Computed values

Formula, Space group, Case, Theory, Remark, Result, measured
C4H4N6O5, P21/c, -, MS-B86bl, -, effective mass of electrons 2.34 m₀, -
L12 CoNi3, No. 221, -, r2SCAN+rVV10, doubtful, net spin moment 1.04 μB per atom, "Co0.25Ni0.75 (alloy, Fm-3m): saturation moment per atom 0.89 μB"
PtRh3Al, No. 44, -, r2SCAN meta-GGA, -, ΘD (elastic) 378.9 K, -
YCo2Zn, No. 51, -, DFT-LDA, -, net spin moment 0.56 μB per atom, -
BaInVF6, No. 156, parallel (FM) spin order, r2SCAN meta-GGA, -, maximum spin magnetic moment on a single atom 1.523 Bohr magnetons, -
Hf5N4, No. 87, -2.4% (110) biaxial strain, CHGNet 0.3.0 (machine-learned potential), -, strain-induced change in total energy 15.13 meV/atom; average in-plane stress (tensile positive) -7.902 GPa, -
CsPH, P1, -, DFT (PBEsol), -, bulk modulus 10 GPa, -
AgSbSe2, No. 99, -, TM, -, calculated band gap 0.00 eV, AgSbSe2 (Fm-3m): band gap 0.58 eV (298 K)
Cr3Ge, Pm-3n, +1% uniaxial strain along [111], mBEEF, -, N(E) within ~0.2 eV of EF 0.706 states/eV per atom; strain-induced change in total energy 1.101 meV/atom; axial stress under uniaxial loading (tensile positive) 3.274 GPa, -
Re2SSe3, P3m1, -, RPA@r2SCAN, -, ΔEf -0.19 eV atom⁻¹, -
Li2VF6, No. 162, -, DFT (PBEsol), -, aggregate shear-wave velocity VS 3.414 km/s; ΘD (elastic) 524.8 K, -
NaLi2IrH6, No. 164, -, SG4, -, calculated band gap 3.33 eV, -
PtCo5Al6, No. 65, external pressure of 8 GPa, r2SCAN meta-GGA, -, net spin moment 0.18 μB per atom, -
SrMgCoGa2, No. 123, nonmagnetic calculation, DFT (PBEsol), "doubtful: the average over energy may be far from the value at the Fermi level itself, and can even change the other way", N(E) within ~0.4 eV of EF 0.587 states/eV per atom, -
Fe3B, No. 121, "(100)-plane biaxial strain: -3.6%, cell clamped out of plane", DFT (PBEsol), -, net spin moment 1.11 μB per atom, -
C2H6Zn, No. 14, external pressure of 2 GPa, r2SCAN+D3(BJ), -, V/N 8.1 Å³/atom, -